DFT results

compound & symmetry & functional & calculated band gap [eV] \\
\hline
Bi2Y2Te3S3 & Pm & sX-LDA & 0.90 \\
AlGaBSb3 & #8 & HSE & 0.63 \\